When the gas-phase dissociation ZnCl2(py)⁺ → ZnCl2 + pyridine⁺ (py: pyridine) is calculated with ωB97M-V//ωB97X-D3(BJ) (remark: not checked against measurements), the dissociation energy at 0 K is 0.65 eV.
We ran PBEsol on HSE06 geometries on copper at an interstitial site neighboring a carbon-on-silicon substitution (Cuᵢ–C_Si) in quartz (SiO₂) (space group P3₂21, No. 154) (charge +2, spin 1/2, about C1 symmetry, nucleus: Cu with 3 O at 1.80 to 2.14 Å and 1 Si at 2.61 Å, part of the defect and with the most spin) (remark: not checked against measurements) and found that its quadrupole coupling eQVzz/h of ⁶³Cu is 39.5 MHz.
When a surface Al atom (bonded to 3 N, and to Cl of the adsorbate; 1.7 Å below the adsorbate-free surface's top heavy atom) beside reacted HCl (split into Cl (on Al) and H (on F)) on AlN(0001) with 3/4 ML of F (1 ML = one per top-layer Al atom) (coverage 1.00 per nm²) is calculated with r²SCAN on r²SCAN+rVV10 geometries (remark: the slab has an unscreened polarization field; other products may be lower), the Bader charge of Al (ground state) is 2.40 e and the Bader charge of Al (with the core hole, counting its charge) is 2.64 e.
We ran HSE06 on Ce-doped t-ZrO₂ (P42/nmc, 3.12% Ce on cation sites) (stress-free, one quasi-random Zr31CeO64 cell) (remark: the same calculation in r2SCAN+rVV10 missed its lab check) and found that its mean static permittivity (at fixed strain) is 52.1, its lowest principal static permittivity (at fixed strain) is 18.8, its middle principal static permittivity (at fixed strain) is 68.8 and its highest principal static permittivity (at fixed strain) is 68.8.